Computed values

OH⁻-induced Si–Si cleavage of Si(OH)$_{3}$-SiH$_{3}$ in water (cluster model for Si) (extra explicit waters: 6, etchant: 1 M, mechanism: associative) was studied in LC-ωPBE-D3(BJ)/SMD//B3LYP-D4 (remark: this method missed its lab check), where its Gibbs energy of the product complex relative to the separated reactants (25 °C) equals -113.9 kJ/mol.
HF$_{2}$⁻-induced splitting of the Ti–N bond in the oxidized titanium nitride surface model Ti(OH)$_{3}$-NH$_{2}$ under aqueous conditions (3 additional explicit H₂O, etchant at 1 mol L⁻¹, path starting with binding of the new group at the metal center) was studied in LC-ωPBE-D3(BJ)/SMD//B3LYP-D4 (remark: this method missed its lab check; includes the metal's uptake of water; the metal may hold too few waters), where its Gibbs energy of the product complex relative to the separated reactants (25 °C) equals -43.4 kJ/mol.
Within r2SCAN-D4/SMD//B3LYP-D4, hydrolysis of the B-O bond in B(OH)$_{2}$-OSi(OH)$_{3}$ (a borosilicate glass cluster model) by water in aqueous solution (3 additional explicit water molecules, pure water, associative mechanism) (remark: this method missed its lab check) is found to have a Gibbs energy of the product complex relative to the separated reactants (25 °C) of 6.8 kJ/mol.
Within ωB97M-V/SMD//B3LYP-D4, H$_{2}$F$_{3}$⁻-mediated Si–O bond scission in the SiO$_{2}$ model cluster Si(OSiH$_{3}$)$_{2}$(OH)-OSiH$_{3}$ in water (extra explicit waters: 3, etchant: 1 M, mechanism: associative) (remark: this method missed its lab check) is found to have a Gibbs energy of the product complex relative to the separated reactants (25 °C) of 20.0 kJ/mol.
the aqueous cleavage of the Si-O bond of Si(OH)2-O in the ring Si(OH)2O(SiH2O) (a cluster model of strained SiO2) by OH⁻ (3 further explicit waters, etchant at 1 mol/L, associative path) was studied in ωB97M-V/C-PCM//B3LYP-D4 (remark: this method missed its lab check), where its Gibbs energy of the product complex relative to the separated reactants (25 °C) equals -123.3 kJ/mol.
Within r2SCAN-D4/SMD//B3LYP-D4, the Si–O bond-breaking reaction of Si(OH)$_{3}$-OAl(OH)$_{2}$(H$_{2}$O) (a molecular model of aluminum silicate) with HF and H$_{3}$O⁺ acting together in water (associative mechanism, 3 additional explicit waters, preformed etchant complex at 1 mol/L) (remark: this method missed its lab check; includes the metal's uptake of water; the metal may hold too few waters; forms with a further bridge, which can be much lower, were left out) is found to have a Gibbs energy of the product complex relative to the separated reactants (25 °C) of -34.6 kJ/mol.
Si–N bond rupture upon HF attack on the silicon nitride model compound Si(OH)$_{3}$-N(SiH$_{3}$)$_{2}$ in aqueous media (extra explicit waters: 3, etchant: 1 M, mechanism: associative) was studied in DLPNO-CCSD(T)/CBS//B3LYP-D4 plus ωB97M-V/SMD solvation (remark: this method missed its lab check), where its Gibbs energy of the product complex relative to the separated reactants (25 °C) equals -27.0 kJ/mol.
the aqueous cleavage of the Si-N bond of Si(OH)3-NH2 (a cluster model of silicon nitride) by water (helped by NH4⁺) (3 further explicit waters, etchant at 1 mol/L, associative path) was studied in LC-ωPBE-D3(BJ)/SMD//B3LYP-D4 (remark: this method missed its lab check), where its Gibbs energy of the product complex relative to the separated reactants (25 °C) equals -27.8 kJ/mol.
the aqueous-phase reaction Ge(GeH$_{3}$)(SiH$_{3}$)(OH)-GeH$_{3}$ + OH⁻ (Ge–Ge cleavage, SiGe cluster model) (extra explicit waters: 3, etchant: 1 M, mechanism: associative) was studied in LC-ωPBE-D3(BJ)/SMD//B3LYP-D4 (remark: this method missed its lab check), where its Gibbs energy of the product complex relative to the separated reactants (25 °C) equals 21.6 kJ/mol.
Within ωB97M-V/SMD//B3LYP-D4, the aqueous cleavage of the Al-O bond of Al(OH)2(H2O)-OSi(OH)3 (a cluster model of a silicate of Al) by HO2⁻ (keeping its O-O bond) (3 further explicit waters, etchant at 1 mol/L, a path on which the metal first binds the new group) (remark: this method missed its lab check; includes the metal's uptake of water; the metal may hold too few waters; forms with a further bridge, which can be much lower, were left out) is found to have a Gibbs energy of the product complex relative to the separated reactants (25 °C) of -39.3 kJ/mol.
Within PBE0-D3(BJ)/SMD//B3LYP-D4, the rupture of the Si–N linkage of the Si(NH$_{2}$)$_{2}$-NH moiety in a ring-shaped silicon nitride model cluster, Si(NH$_{2}$)$_{2}$NH(SiH$_{2}$NH)$_{3}$, by HF in water (extra explicit waters: 3, etchant: 1 M, mechanism: associative) (remark: this method missed its lab check) is found to have a Gibbs energy of the product complex relative to the separated reactants (25 °C) of -65.7 kJ/mol.
Within ωB97M-V/C-PCM//B3LYP-D4, the aqueous cleavage of the Si-O bond of Si(OH)3-OGa(OH)2(H2O) (a cluster model of a silicate of Ga) by HF (3 further explicit waters, etchant at 1 mol/L, associative path) (remark: this method missed its lab check; includes the metal's uptake of water; the metal may hold too few waters; forms with a further bridge, which can be much lower, were left out) is found to have a Gibbs energy of the product complex relative to the separated reactants (25 °C) of -10.5 kJ/mol.
Ge-Ge scission by OH⁻(aq) (Ge model cluster: Ge(OH)$_{3}$-GeH$_{3}$) (extra explicit waters: 3, etchant: 1 M, mechanism: associative) was studied in PBE0-D3(BJ)/SMD//B3LYP-D4 (remark: this method missed its lab check), where its Gibbs energy of the product complex relative to the separated reactants (25 °C) equals 7.6 kJ/mol.
aqueous Si-O scission with the HF/H$_{3}$O⁺ pair as the etchant (SiF$_{3}$-OSiH$_{3}$ cluster for SiO$_{2}$) (associative mechanism, 3 additional explicit waters, preformed etchant complex at 1 mol/L) was studied in PBE0-D3(BJ)/SMD//B3LYP-D4 (remark: this method missed its lab check), where its Gibbs energy of the product complex relative to the separated reactants (25 °C) equals 35.2 kJ/mol.
the aqueous cleavage of the Si-O bond of Si(OH)-O at a bridgehead of the cage Si(OSiH2O)3SiH (a cluster model of SiO2) by acid hydrolysis with H3O⁺ (3 further explicit waters, etchant at 1 mol/L, associative path) was studied in LC-ωPBE-D3(BJ)/SMD//B3LYP-D4 (remark: this method missed its lab check; probably too high, as the hydronium must stay beside the bond), where its Gibbs energy of the product complex relative to the separated reactants (25 °C) equals 48.0 kJ/mol.
the aqueous cleavage of the Si-N bond of Si(OH)3-N(SiH3)2 (a cluster model of silicon nitride) by HF2⁻ with NH4⁺ (3 further explicit waters, etchant at 1 mol/L, its parts already together, associative path) was studied in LC-ωPBE-D3(BJ)/SMD//B3LYP-D4 (remark: this method missed its lab check), where its Gibbs energy of the product complex relative to the separated reactants (25 °C) equals -14.1 kJ/mol.